- Ba2HfNbO6 in Fm-3m, +3% biaxial strain in the (111) plane, other dimensions held: HSE N(E) within ~0.2 eV of EF 0.199 states/eV per atom